(110)-oriented NiIrTiSc surface (space group F-43m), 6.6 Å film by LDA → density of states within about 0.2 eV of the Fermi level 0.887 states/eV per atom
Cu5Si (space group P-62m), (10-10) surface, 11.4 Å film by HSE12s → density of states within about 0.2 eV of the Fermi level 0.268 states/eV per atom
CaGa3Al (space group I4mm) by PBEsol → density of states within about 0.2 eV of the Fermi level 0.207 states/eV per atom
(10-10)-oriented Y3Sb2S surface (space group P-3m1), 14.4 Å film by LDA (remark: doubtful) → density of states within about 0.2 eV of the Fermi level 0.472 states/eV per atom